Computed values

Formula, Space group, Method, Result
tetragonal HfCo4Si2, "P4_2/mnm, #136", DFT (r2SCAN), NN Co–Si separation 2.29 angstrom; NN Hf–Si separation 2.75 angstrom
monoclinic BiAtCl4, "C2/c, #15", r²SCAN+rVV10, NN At–Cl separation 2.64 angstrom; NN Bi–Cl separation 2.72 angstrom